Calculated properties

Compound  Space group  System  Method  Result
LaCuZrN₂  Pm  -  DFT (r2SCAN)  density ρ 7.56 g cm⁻³; E_compound − E_competing phases 59 meV/atom; E_coh per atom 5.97 eV/atom; DOS at EF 0.28 per eV per atom
Ru4C  R-3m  no spin  DFT (r2SCAN)  density ρ 11.44 g cm⁻³; E_coh per atom 6.42 eV/atom; DOS at EF 0.65 per eV per atom